Calculations on BCCr4 (#127) (superlattice with a 2 + 2 repeat) with SevenNet-0 (machine-learned potential) yield a G_VRH of 101.5 GPa, an isotropic Young's modulus in the Voigt–Reuss–Hill (VRH) scheme of 278.0 GPa, a Hill-averaged Poisson ratio of 0.369, an aggregate compressional wave velocity VP of 8.335 km s⁻¹, a shear sound speed (polycrystalline) of 3.794 km s⁻¹ and an elastic Debye temperature θD of 610.8 K. With MACE-MPA-0 (machine-learned potential), we obtain for Cu3Li (#221) a volume per atom of 12 Å^3/atom.